First-principles data

SevenNet-l3i5 (machine-learned potential) gives SnGeSb3O10 (C2) (remark: doubtful: the cell and its end members may not have kept one structure) a formation energy referenced to the C2/m phases of Sn2Sb3O10 and Ge2Sb3O10 of -3.952 meV/atom.